{"compound": "α-In₂Se₃-type monolayer of Al₂SSe₂ (S-Al-Se-Al-Se from the bottom)", "system": "polar phase with the 4-coordinated metal on the bottom, coherent switching at fixed cell from the state with the 4-fold metal below and 6-fold above, s: path length over all atoms", "method": "r2SCAN+rVV10", "remark": "not checked against measurements", "electrostatic potential step ΔV at path length s = 4.66 Å (upper minus lower vacuum) [V]": 2.10}